DFT results

* Ag2Sb2MnSe6 (space group C2/m), on the lattice of Ag2Sb2MnS6: DFT (PBEsol) total magnetic moment per atom 0.31 μB per atom
* KVSe2 (space group P63/mmc), on the lattice of KNbSe2: DFT (r2SCAN) bulk elastic modulus 45 GPa
* Cd4Pb2Se3Te3 (space group No. 8), 3 GPa: GW (G₀W₀@r²SCAN) calculated Eg (direct) 1.824 eV
* GeSiO4 (space group No. 109), -1.5% (001) biaxial strain: QSGW calculated Eg (direct) 7.447 eV
* MnNbAs (space group No. 189): DFT (PBEsol) (remark: not the ground state; doubtful: the cell's symmetry or starting geometry may have kept it from a lower structure) isotropic shear modulus μ (Hill approximation) 91.57 GPa, isotropic Young's modulus in the Voigt–Reuss–Hill (VRH) scheme 239.9 GPa, C11 308.7 GPa, C12 138.5 GPa, C13 176.1 GPa, C33 294.7 GPa
* WZr4Ge3 (space group No. 140): vdW-DF3-opt1 heat of formation -0.72 eV/atom
* MoTa7 (space group No. 166): DFT (PBEsol) electronic DOS in a window of about ±0.2 eV centered on the Fermi energy 1.111 states/eV per atom
* HgZnSSe (space group No. 156): Stillinger-Weber (force field) (remark: without LO-TO splitting) highest Γ-point phonon frequency 409 cm^-1
* IrV8 (space group No. 139): DFT (PBEsol) electronic DOS in a window of about ±0.2 eV centered on the Fermi energy 1.083 states/eV per atom
* C14H24Si2 (space group C2/m): DFT-LDA (remark: doubtful) me* 1.99 m_0
* NbHf2Si2Ge (space group No. 65): hybrid DFT (HSE06) heat of formation -0.43 eV/atom
* C34H16 (space group No. 14), (001) biaxial strain, ε∥ = -2.25%, ε⊥ = 0: rVV10 hole effective mass mh* harmonically averaged over directions 2.210 m_0, E_strain 1.338 meV/atom, ⟨σ∥⟩ (tension positive) -1.167 GPa